Calculated properties

Cs24Pr8ScSb15O48 (space group P3m1) / DFT-r2SCAN (remark: 4f levels left out) / calculated band gap 2.47 eV
AlIr2Er2 (space group Immm) / DFT-r2SCAN / density 12.66 g/cm³ / energy above competing phases -22 meV/atom / states at Fermi level 0.41 per eV per atom
Mn3CoB4 (space group Pm), (012) surface / RPBE / adsorption energy of H by RPBE -0.411 eV / adsorption energy of CO by RPBE -1.20 eV / adsorption energy of H less that of CO by RPBE 0.79 eV
tetragonal TiBaO3(100) surface (space group P4mm), slab: large / the study of adsorption in HSE06 (starting from r2SCAN's structures) / adsorption energy of OH by HSE06 1.18 eV
ZrY2N3(001) surface (space group I4/mmm) / RPBE (remark: on (001), N next to Y, H to N and Y) / barrier to splitting gaseous NH3 in RPBE 0.26 eV / barrier to splitting adsorbed NH3 in RPBE 0.73 eV / transition-state energy for splitting NH3 in RPBE 0.263 eV
Cu3TaTeSe2S (space group Cm) / DD-RSH-CAM with spin-orbit coupling / calculated band gap 2.31 eV
ZnHgMg2S4 (space group I-42m) / r2SCAN+rVV10 / formation energy -1.11 eV per atom
TaZrTe4 (space group P-3m1) / r2SCAN+D4 / formation energy -0.71 eV per atom
Ni4Mn2Zr3 (space group P-1) / DFT-r2SCAN / shear modulus 82 GPa / Young's modulus 206 GPa
GaV4C2 (space group Cmcm), compare: mixture / DFT-PBEsol / volume in PBEsol 10.99 Å³ per atom / formation energy in PBEsol -0.512 eV per atom / largest moment on an atom in PBEsol 0.00 μB
VFe2Se3 (space group Cmcm) / DFT-r2SCAN / shear modulus 34 GPa / Young's modulus 91 GPa
monoclinic Bi2Te4O11 / HSE06 (on a learned potential's structures, which DFT didn't relax again where its forces were small, with any size correction from that potential's own relaxations, and in HSE06's lattice) (remark: here with no correction for the supercell's size) / migration barrier for interstitial Cu along the easiest path, by HSE06 0.686 eV